DFT results

We ran optB88-vdW//r2SCAN+rVV10 on the reaction MoCl5 → MoCl4* + Cl* at a full inhibitor layer of butanethiol (bound by BuSH → C4H9* + S* + ½ H2; 2.7 per nm²) on bare W(110) surface (in-plane cell area 1.48 nm²) (remark: not checked against measurements; its electronic state is in doubt; the inhibitors move aside, over an unknown barrier) and found that its apparent barrier (transition state vs. separated reactants) is -4.24 eV, its transition-state energy relative to the adsorbed state is 0.18 eV and its increase in TS energy caused by the inhibitor, relative to the uninhibited surface, each at its best site is 1.75 eV.

We ran r2SCAN+rVV10 on the reaction MoO2Cl2 → MoO2Cl* + Cl* at a full inhibitor layer of methoxytrimethylsilane (bound by SiMe3(OMe) → SiC4H11O* + ½ H2; 2.6 per nm²) on bare Mo(110) surface (in-plane cell area 1.54 nm²) (remark: not checked against measurements; an unconfirmed saddle) and found that its apparent barrier (transition state vs. separated reactants) is -4.53 eV and its transition-state energy relative to the adsorbed state is 0.07 eV.

We ran r2SCAN+rVV10 on the reaction [C2H3O2]* + Ru(EtCp)(NC4H4) → EtCp* + [C2H3O2]Ru(NC4H4)* (Ru(EtCp)(NC4H4) = (ethylcyclopentadienyl)(pyrrolyl)ruthenium) at a full inhibitor layer of acetic acid (bound by AcOH → C2H3O2* + ½ H2; 7.6 per nm²), less one molecule per cell, on bare Ru(0001) surface (in-plane cell area 1.57 nm²) (remark: not checked against measurements; from a constrained structure, not a true saddle) and found that its apparent barrier (transition state vs. separated reactants) is 4.29 eV and its transition-state energy relative to the adsorbed state is 4.92 eV.

When the reaction [C2H2N3]H* + MoCl5 → [C2H2N3]MoCl4* + HCl at a full inhibitor layer of 1,2,4-triazole (bound by triazole + OH* → C2H2N3* + H2O; 2.7 per nm²), less one molecule per cell, on a-Al₂O₃ slab with 7.2 surface OH per nm² (in-plane cell area 1.11 nm²) is calculated with rev-vdW-DF2//r2SCAN+rVV10 (remark: not checked against measurements; an unconfirmed saddle; one patch of a glass that a learned potential made; the slab has a lower form), the apparent barrier (transition state vs. separated reactants) is 1.41 eV and the transition-state energy relative to the adsorbed state is 2.98 eV.

When the reaction N-[C3H7Cl2Si]* + Ru(EtCp)2 → N-Ru(EtCp)* + [C3H7Cl2Si]EtCp (Ru(EtCp)2 = bis(ethylcyclopentadienyl)ruthenium) at a full inhibitor layer of trichloro(propyl)silane (bound by Si(nPr)Cl3 + H* → SiC3H7Cl2* + HCl; 2.6 per nm²), less one molecule per cell, on amorphous Si₃N₄ with 4.3×10¹⁴ cm⁻² NH₂ and 4.3×10¹⁴ cm⁻² NH (in-plane cell area 1.16 nm²) is calculated with ωB97M-V//r2SCAN+rVV10 (remark: not checked against measurements; a spectator ligand has slipped on or left its metal; from a constrained structure, not a true saddle; its edge-sharing tetrahedra may be unusually reactive; one patch of a glass that a learned potential made; the slab has a lower form), the apparent barrier (transition state vs. separated reactants) is 3.30 eV and the transition-state energy relative to the adsorbed state is 4.19 eV.

When the reaction O-H* + Hf(NMe2)4 → O-Hf(NMe2)3* + HNMe2 (Hf(NMe2)4 = tetrakis(dimethylamido)hafnium) at a full inhibitor layer of iodoethane (bound by EtI → C2H5* + I*; 1.7 per nm²), less one molecule per cell, on a-HfO₂ slab with 6.7 surface OH per nm² (in-plane cell area 1.19 nm²) is calculated with r2SCAN+rVV10 (remark: not checked against measurements; one patch of a glass that a learned potential made; other bonds change too), the apparent barrier (transition state vs. separated reactants) is -1.09 eV, the transition-state energy relative to the adsorbed state is 0.47 eV, the increase in TS energy caused by the inhibitor, relative to the uninhibited surface, each at its best site is 0.96 eV, the ΔE, separated reactants → adsorbed products is -2.28 eV and the E(separated products) − E(separated reactants) is -1.39 eV.

We ran optB88-vdW//r2SCAN+rVV10 on the reaction O-H* + Hf(NMe2)4 → O-Hf(NMe2)3* + HNMe2 (Hf(NMe2)4 = tetrakis(dimethylamido)hafnium) at a full inhibitor layer of tris(dimethylamino)(methyl)silane (bound by SiMe(NMe2)3 + H* → SiC5H15N2* + C2H7N; 1.4 per nm²) on a-SiO₂ slab with 4.1 surface OH per nm² (in-plane cell area 1.45 nm²) (remark: not checked against measurements; one patch of a glass that a learned potential made; the slab has a lower form) and found that its apparent barrier (transition state vs. separated reactants) is -0.69 eV, its transition-state energy relative to the adsorbed state is 0.54 eV, its ΔE, separated reactants → adsorbed products is -1.37 eV and its E(separated products) − E(separated reactants) is -1.00 eV.

When the reaction [C4H9S]* + WCl5 → Cl* + [C4H9S]WCl4 at a full inhibitor layer of butanethiol (bound by BuSH → C4H9S* + ½ H2; 5.6 per nm²) on bare TiN(100) slab (in-plane cell area 1.78 nm²) is calculated with r2SCAN+rVV10 (remark: not checked against measurements; from a constrained structure, not a true saddle; other bonds change too; the reference layer relaxed to a lower form; the top may be a constrained point on the way into the layer), the apparent barrier (transition state vs. separated reactants) is 1.93 eV.